CuNa$_{2}$As (Cmcm) | PBEsol | mean relative phonon linewidth at 300 K (BTE, PBEsol): 2.8 % | smallest principal value of the PBEsol BTE lattice thermal conductivity tensor at 300 K: 1.63 W m⁻¹ K⁻¹ | ratio of κ$_{ph}$ in the most conductive direction to that in the least conductive (300 K, Boltzmann equation, PBEsol): 1.54 | lattice thermal conductivity along the most conductive direction at 300 K from the Boltzmann transport equation with PBEsol: 2.50 W m⁻¹ K⁻¹ | mean free path at which the normalised cumulative κ$_{ph}$ reaches 0.5 at 300 K in PBEsol BTE calculations: 11.0 nm | PBEsol-BTE mean phonon thermal conductivity at 300 K neglecting phonon-isotope scattering: 1.94 W m⁻¹ K⁻¹